DFT results

| Crystal | System | Method | Remark | Result |
|---|---|---|---|---|
| Er-substituted rutile TiO2 with interstitial hydrogen (8-f.u. supercell, 1 Er_Ti, 1 H_i) | lowest in energy of the arrangements tried, cell shape and volume relaxed, space group P1 | r2SCAN+rVV10 | not checked against measurements | effective coordination number of Er 6; largest displacement of Er from its ideal site 0.06 Å; largest displacement of O from its ideal site 0.29 Å; mean bond length of H 0.979 Å; shortest bond of H 0.979 Å; effective coordination number of H 1 |
| monoclinic (P21/c) HfO2 with Er on 6.25% of the cation sites and compensating vacancies on 1.56% of the O sites | clamped to the polar phase's (111) plane at +2% biaxial strain, in its own lowest orientation, one quasi-random Hf30Er2O63 cell | r2SCAN+rVV10 | - | effective coordination number of Er 6.8; mean bond length of Er 2.252 Å; effective coordination number of Hf 6.6; mean bond length of Hf 2.120 Å; effective coordination number of O 3.4; mean bond length of O 2.123 Å |
| monoclinic (P21/c) ZrO2 with Er on 18.8% of the cation sites and compensating vacancies on 4.69% of the O sites | stress-free, one quasi-random Zr26Er6O61 cell | r2SCAN+rVV10 | - | effective coordination number of Er 6.6; mean bond length of Er 2.269 Å; effective coordination number of Zr 6.4; mean bond length of Zr 2.131 Å; effective coordination number of O 3.4; mean bond length of O 2.150 Å |
| polar orthorhombic Hf0.5Zr0.5O2 (space group 29) with cation-site Er at 12.5% and compensating O vacancies on 3.12% of the O sublattice | cell and ions relaxed to zero stress, single Hf14Zr14Er4O62 SQS cell | r2SCAN+rVV10 | - | effective coordination number of Er 6.8; mean bond length of Er 2.279 Å; effective coordination number of Hf 6.5; mean bond length of Hf 2.121 Å; effective coordination number of Zr 6.6; mean bond length of Zr 2.142 Å |
| monoclinic (P21/c) Hf0.5Zr0.5O2 with Er on 6.25% of the cation sites and compensating vacancies on 1.56% of the O sites | clamped to the polar phase's (001) plane at 0% biaxial strain, in its own lowest orientation, one quasi-random Hf15Zr15Er2O63 cell | r2SCAN+rVV10 | - | effective coordination number of Er 6.8; mean bond length of Er 2.256 Å; effective coordination number of Hf 6.6; mean bond length of Hf 2.121 Å; effective coordination number of Zr 6.6; mean bond length of Zr 2.135 Å |
| tetragonal (P42/nmc) ZrO2 with Er on 12.5% of the cation sites and compensating vacancies on 3.12% of the O sites | stress-free, one quasi-random Zr28Er4O62 cell | r2SCAN+rVV10 | - | effective coordination number of Er 7.8; mean bond length of Er 2.324 Å; effective coordination number of Zr 6.8; mean bond length of Zr 2.156 Å; effective coordination number of O 3.5; mean bond length of O 2.174 Å |
| polar orthorhombic (Pca21) ZrO2 with Er on 6.25% of the cation sites and compensating vacancies on 1.56% of the O sites | (111) film at -2% biaxial strain, one quasi-random Zr30Er2O63 cell | r2SCAN+rVV10 | - | effective coordination number of Er 6.4; mean bond length of Er 2.236 Å; effective coordination number of Zr 6.7; mean bond length of Zr 2.130 Å; effective coordination number of O 3.4; mean bond length of O 2.134 Å |